formula; symmetry; theory; remark; mixing enthalpy with respect to R3m SrTlSCl and R3m BaTlSCl [meV atom⁻¹]
BaSr2Tl3S3Cl3; Cm; PET-OMat-S (machine-learned potential); doubtful: it includes the strain energy of another functional's geometry; 0.784